Calculated properties

[DFT-r2SCAN] extra Ti atom in organosilicate low-k glass (SiCOH) with one methyl group bonded to each Si, charge 0, mean over cells' lowest sites (remark: the glass is a bond-switching model): Bader charge of Ti = 1.87 e, total magnetisation = 0.7 Bohr magnetons
[DFT-r2SCAN] amorphous In-Ga-Zn oxide (In:Ga:Zn = 1:4:1), Ga atom (bonded to 5 O; 3.65 Å from the defect) at an O vacancy (charge 0; the missing O was bonded to 3 Ga; nearest metals Ga at 1.5 Å, Ga at 1.7 Å, Ga at 2.5 Å, Ga at 3.3 Å and Ga at 3.5 Å) (remark: not checked against measurements; a learned potential made the glass; with the core hole its sign may differ): Ga 1s XPS binding energy shift (initial-state approximation) referenced to the mean of all Ga sites in the defect-free film = -0.51 eV, initial-state Ga 1s core-level shift (CLS) from the same atom's binding energy in the pristine structure = -0.07 eV
[optB86b-vdW on r2SCAN geometries] trigonal Ta2C (space group P-3m1), vacancy-mediated La diffusion, on Ta's site, paired with a vacancy of Ta (remark: not checked against measurements): E_b(solute–vacancy), with E_b > 0 for attraction = 2.74 eV
[RPBE//r2SCAN+rVV10] a-Si3N4 surface at coverages of 4.3 nm⁻² for NH2 and 4.3 nm⁻² for NH, etch step (*N)SiF3 + HF(g) + HF(g) → *NH + HF(g) + SiF4(g) (HF breaking the last Si-N back bond, with a second HF as the proton's relay; once the site has reacted with 2 HF), at the Si that starts bonded to F at 1.57, F at 1.58, F at 1.59 and N at 1.68 Å, whose 1.68 Å bond breaks, 1.16 nm² cell (remark: r2SCAN+rVV10 missed its lab check on barriers; a barrierless path may exist; a higher saddle may lie on the way; a proton is already shared or passed in the adsorbed state; its edge-sharing tetrahedra may be unusually reactive; one patch of a glass that a learned potential made; one site of one small amorphous model; the reference surface relaxed to a lower form; the saddle covers only a later part of the step; the surface is metastable, as it has a lower form): activation energy E_a with respect to the adsorbed reactant state = 1.03 eV
[harmonic transition-state theory on rev-vdW-DF2] the reaction Si2H6* → 2 SiH3* on Mo(110) precovered with 1.7 (CH3)3CN per nm², 1.75 nm² cell (remark: this method missed its lab check on clean surfaces' barriers; an adsorbed state may be short-lived; the path may rise further; only an estimate, as no saddle converged; further bonds break past the saddle): 300 °C reverse rate constant per site at unit coverages, log10(k/s⁻¹) = -28.1
[DFT-r2SCAN] hexagonal Hf (space group P63/mmc), vacancy-mediated Cd diffusion, on Hf's site, paired with a vacancy of Hf (remark: this method missed its lab check on differences between solutes): diffusion activation energy at the equilibrium vacancy concentration = 3.47 eV, extrinsic diffusion activation energy (fixed vacancy concentration) = 0.95 eV
[r2SCAN ΔSCF on r2SCAN+rVV10 geometries] fluorinated (111) face of bixbyite-structured In2O3 carrying 3.4 bridging fluorine atoms per square nanometer, C atom (in C5HF6O2; bonded to H and 2 C) of reacted hexafluoroacetylacetone (enol) (split into C5HF6O2 (on In) and H (on O)), coverage 0.56 per nm² (remark: its lab check passed, but had no case like this; other products may be lower): C 1s binding energy (referenced to the vacuum level of the adsorbate-free surface, calibrated to one measured line) = 290.46 eV
[PBEsol on r2SCAN+rVV10 geometries] rock-salt MgO with 1 Ti for Mg and 1 Mg vacancy in 16 formula units, lowest arrangement found, stress-free, space group I4/mmm, pseudocubic axes a ≤ b ≤ c (remark: not checked against measurements): average magnesium Born charge along a = 1.99 e, average Z*_bb(Mg) = 1.99 e, mean Mg Born charge Z* parallel to the c axis = 1.98 e, average titanium Born charge along a = 4.78 e, average Z*_bb(Ti) = 4.78 e, mean Ti Born charge Z* parallel to the c axis = 4.56 e
[HISS] Se vacancy with added 2 F near the interface of amorphous Al2O3 on monolayer WSe2, 1.6 Å into the monolayer WSe2 from interface 1 (remark: one site in one model; the passivant doesn't stay bonded at the defect; includes a wider rearrangement of the stack; the same calculation in HSE06 missed its lab check): E(-1/-3) − E_v, 1L-WSe2 = 1.58 eV
[optB88-vdW//rev-vdW-DF2] CH3O on the (111) face of iridium precovered by N,N′-dimethylacetamidinate at 2.5 per nm², 1.61 nm² cell, Me-amd: N,N'-dimethylacetamidinate (remark: the same calculation in rev-vdW-DF2 missed its lab check on clean surfaces; the clean surface's cell may differ in width): coverage-induced change in adsorption energy from the clean surface (positive if weaker) = -0.10 eV
[r2SCAN+rVV10] clean (0001) surface of ruthenium, band of the rock of CH3 bonded to N (the 2nd highest in wavenumber of 3 such; one mode per cell) at the reacting site before the step NMe2* → NMe* + CH3* (earlier: NMe2 is adsorbed alone), 1.0 nm² cell (remark: not checked against measurements): infrared intensity per cell for polarization perpendicular to the surface = 0.0 km/mol
[collision theory for hard spheres 5 Å across] gas-phase ligand exchange AlH(CH3)2 + Al(N(CH3)2)3 → AlH(N(CH3)2)(CH3) + Al(N(CH3)2)2(CH3) (remark: not checked against measurements; no saddle was found, and the real rate may be far lower; the pair may be trapped as a complex): log10 of an upper bound on the high-pressure-limit rate coefficient in cm³ molecule⁻¹ s⁻¹ at 100 °C = -9.5, log10 of an upper bound on the high-pressure-limit rate coefficient in cm³ molecule⁻¹ s⁻¹ at 200 °C = -9.4, log10 of an upper bound on the high-pressure-limit rate coefficient in cm³ molecule⁻¹ s⁻¹ at 300 °C = -9.4, log10 of an upper bound on the high-pressure-limit rate coefficient in cm³ molecule⁻¹ s⁻¹ at 400 °C = -9.3
[rev-vdW-DF2] bare rutile TiO2(110), ordered monolayer of the carboxylic acid C12H25NO2 (R-COOH → RCOO* + H*, R = 11-aminoundecyl, H* on a surface anion), 3.49 molecules per nm², 2 per cell (remark: this kind of calculation missed its lab check; sensitive to the slab's thickness; such changes were mostly too negative; protons moved, so the layer isn't quite the equation's product): surface-dipole contribution to the work function change on coating (vacuum-level step, no band bending) = -2.48 eV
[DFT-r2SCAN] orthorhombic TiSi2 (space group Fddd), P_i center, another low site, P takes a site of Si and pushes that atom out, P next to 5 Ti and 6 Si, host Si displaced off the lattice sites, 0.00 Å from the nearest ideal Si site: Bader charge on P = -1.12 e, phosphorus atomic volume V from Bader partitioning = 18.2 Å^3
[ωB97X-D3(BJ)] TiCl3F + HCl → TiCl4 + HF (gas-phase protonolysis): ΔS of reaction at 1 bar and 298 K = -14.2 J/(mol K), zero-point vibrational energy contribution to the heat of reaction = 4.1 kJ mol⁻¹
[RPBE//r2SCAN+rVV10] fluorinated monoclinic HfO2(-111), with 18.3 F per nm², ligand transfer F* + AlCl(CH3)2 → Cl* + AlF(CH3)2, which hands Cl to a top Hf atom (originally bonded to 5 F and 3 O; already with 1 Cl in place of as many F), 1.31 nm² cell (remark: not checked against measurements; the starting surface has a lower form; the surface is metastable, as it has a lower form): energy of the most stable bound configuration located relative to reactants at infinite separation = -0.29 eV
[DFT (LDA)] N-doped tetragonal (P42/nmc) ZrO2 with N on 3.12% of anion sites and charge-compensating O vacancies on 1.56% of O sites, clamped to the polar phase's (001) plane at 0% biaxial strain, in its own lowest orientation, Zr32O61N2 cell (remark: the same calculation in r2SCAN+rVV10 missed its lab check): film energy relative to the polar orthorhombic phase (Pca2_1) film = 9.1 meV per formula unit
[r2SCAN+rVV10] wurtzite GaN with Zn on 6.25% of the cation sites and W on 2.08% of the cation sites, stress-free, one quasi-random Ga44Zn3WN48 cell, lowest unconstrained path found for polarization reversal in 48 formula units: saddle-point volume per cation site = 23.38 Å^3, axial ratio c/a of the saddle-point configuration = 1.645, calculated electronic band gap (at the transition state) = 1.80 eV
[HSE06 on r2SCAN geometries] amorphous GaZnO_x (Ga/Zn = 2/1), O atom (bonded to 1 Ga and 2 Zn; 3.45 Å from the defect) at an O vacancy with one H 3.5 Å away (charge -1; as H on metal; the missing O was bonded to 2 Ga and 1 Zn; the metals nearest to the vacant site are Ga at 1.3 Å, Ga at 1.8 Å, Zn at 2.1 Å, Ga at 3.2 Å and Ga at 3.5 Å) (remark: such values missed their lab check; a learned potential made the glass; metals trap two of the electrons; the sign means little, as η is near 1): oxygen-17 quadrupolar coupling C_Q = 4.06 MHz
[DFT-r2SCAN] Cu3Al (space group Pmmn), free-standing 0.84 nm thick (100) film, with the a axis shorter than b, 4 atomic layers: relaxed interlayer distance between layers 1 and 2 from the top = 2.107 Å, relaxed interlayer distance between layers 2 and 3 from the top = 2.088 Å, relaxed interlayer distance between layers 3 and 4 from the top = 2.107 Å
[DFT-HSE06] cuprite (Cu2O), Va_Cu center, net spin 1 μB at charge 0 and 0 μB at charge -1, in a metastable form at charge 0 (remark: such values missed their lab check): structural relaxation energy of the q = 0 state from the atomic positions of the q = -1 state = 0.07 eV, HR factor, q = 0, starting at the q = -1 geometry = 3.9, effective vibrational energy ħΩ of the charge 0 state along the 0/-1 configuration coordinate = 12 meV, structural relaxation energy of the q = -1 state from the atomic positions of the q = 0 state = 0.08 eV, HR factor, q = -1, starting at the q = 0 geometry = 4.7, effective vibrational energy ħΩ of the charge -1 state along the 0/-1 configuration coordinate = 12 meV
[HSE06-D3(BJ)//r2SCAN+rVV10] hydroxylated α-Al2O3(0001), with 15.3 bridging OH per nm², reaction O-Al(OMe)2* + H2O → O-Al(OH)(OMe)* + MeOH (co-reactant's ligand exchange; following O-H* + Al(OMe)3 → O-Al(OMe)2* + MeOH; the grafted Al is bonded to one O and two OH of the surface), 1.37 nm² cell: slab LUMO energy relative to vacuum after the reaction step (any gaseous product removed) = -0.86 eV
[r2SCAN molecular dynamics] reconstructed clean m-ZrO2(001) surface, recoil ejection of Zr from the surface, kick along the outward normal to the Zr atom, which has 5 Zr-O bonds to the surface and lies 0.92 Å below the highest atom, 1.07 nm² cell at 0 K, one trajectory after a recoil of 12.57 eV, the departing fragment being the kicked atoms with any ligands that hung on them, less any that have broken away (remark: may be off, as the trajectory didn't conserve energy well): perpendicular kinetic energy of the ejecting fragment, t = 110.25 fs = 1.50 eV, perpendicular kinetic energy of the ejecting fragment, t = 140.15 fs = 1.33 eV, perpendicular kinetic energy of the ejecting fragment, t = 174.64 fs = 0.84 eV, perpendicular kinetic energy of the ejecting fragment, t = 220.82 fs = 0.58 eV
[PBEsol ΔSCF on r2SCAN+rVV10 geometries] NH2-functionalized α-cristobalite SiO2(101) (4.9 groups/nm²), surface O atom (bonded to 2 Si, and to Hf of the adsorbate; 1.4 Å below the adsorbate-free surface's top heavy atom) beside intact adsorbed HfCl4, coverage 0.61 per nm² (remark: its lab check passed, but had no case like this; one of several forms of this termination; the surface is metastable, as it has a lower form): O 1s binding energy (referenced to the vacuum level of the adsorbate-free surface, calibrated to one measured line) = 537.05 eV, O 1s binding energy shift relative to the substrate peak = 0.70 eV
[HSE06-D3(BJ)//r2SCAN+rVV10] Si(111) whose top-layer Si atoms each carry one H, etch step (*Si)3SiBr + Br(g) → (*Si)2SiBr2 + *Si• (Br• breaking the Si-Si back bond), 1.15 nm² cell (remark: this method missed its lab check on barriers; a barrierless path may exist; its electronic state is in doubt; semilocal DFT tends to lower or remove radicals' barriers; the etchant has already bound at the start; the saddle covers only part of the step; the saddle may be that of another motion): reverse activation barrier, E_a,rev = 0.27 eV
[r2SCAN ΔSCF] amorphous GaZnO_x (Ga/Zn = 1/2), O atom (neighbours Ga at 1.96 Å (which has 4 O), Zn at 2.02 Å (4 O), Ga at 2.07 Å (4 O), Zn at 2.10 Å (4 O); 2.48 Å from the defect) at an O vacancy (charge +2; the missing O was bonded to 1 Ga and 3 Zn; nearest metals Ga at 2.1 Å, Zn at 2.3 Å, Zn at 2.4 Å, Zn at 2.5 Å and Zn at 3.2 Å) (remark: not checked against measurements; a learned potential made the glass; without the cell's charged background, about 0.2 eV higher per unit of positive charge): O 1s core-level binding energy shift relative to the O average in the defect-free film = 0.89 eV
[PW6B95-D3(BJ)//ωB97X-D3(BJ)] the reactant complex of the gas-phase reaction Hf(CH3O)3Cp + cyclo[NHSiH2NHSiH2] → Hf(NHSiH2NHSiH2OCH3)(CH3O)2Cp, singlet; second reactant: a molecular model of a silazane ring of two Si; surface modeled: silicon nitride (remark: not checked against measurements; a structure keeps a stray imaginary mode): H_rel (298 K, separated reactants as zero) = -31.8 kJ mol⁻¹
[DFT-r2SCAN] tetragonal NbAl3 (space group I4/mmm), V_Nb–Cl complex, Cl next to 8 Al, including the vacancy's formation, Cl taken from HCl with release of H2, removed Nb referred to the pure element (remark: not checked against measurements): dissolution energy neglecting zero-point vibrations = 4.22 eV, solution energy E_sol including zero-point energy = 4.21 eV
[transition-state theory with Eckart tunneling on PBE0-D3(BJ)//ωB97X-D3(BJ)] vapor-phase ligand metathesis of AlH(CH3)2 with GeH4 giving AlH2(CH3) and GeH3CH3 (remark: not checked against measurements): log10 of the bimolecular rate constant in cm³/(molecule·s) at 100 °C (high-pressure limit) = -28.3, log10 of the bimolecular rate constant in cm³/(molecule·s) at 200 °C (high-pressure limit) = -25.2, log10 of the bimolecular rate constant in cm³/(molecule·s) at 300 °C (high-pressure limit) = -23.2, log10 of the bimolecular rate constant in cm³/(molecule·s) at 400 °C (high-pressure limit) = -21.7
[HSE06 on r2SCAN geometries] amorphous In-Ga-Zn oxide (In:Ga:Zn = 4:1:1), O atom (bonded to 3 In and 1 Ga; 3.29 Å from the defect) at interstitial H (charge +1; as a hydroxyl; nearest metals Ga at 2.6 Å, In at 2.6 Å, In at 2.8 Å, In at 3.0 Å and In at 3.3 Å) (remark: such values missed their lab check; a learned potential made the glass; the structure isn't a minimum in HSE06; includes a lasting rearrangement of the glass): oxygen-17 quadrupolar coupling C_Q = -2.56 MHz
[LC-ωPBE-D3(BJ)/SMD//B3LYP-D4] aqueous-phase scission of the silicon–oxygen bond in Si(OH)2F-OSiH3 (a molecular model for SiO2) by H3PO4, 4 further explicit waters, etchant at 1 mol/L, an alternative to the lowest path found, associative path (remark: this method missed its lab check): Gibbs free energy of activation ΔG‡ at 25 °C for the greatest climb from the reactants or any previously reached minimum = 65.6 kJ mol⁻¹
[DFT-r2SCAN] cubic ZrN (space group Fm-3m), Be_i migration: Bader charge on Be in the most stable configuration = 1.65 e, magnetic moment of the beryllium atom in the minimum-energy configuration = 0 Bohr magnetons, ΔV_rel (ground state) = 7.7 Å^3, d_min(Be-N) in the lowest-energy configuration = 1.78 Å, d_min(Be-Zr) in the lowest-energy configuration = 2.27 Å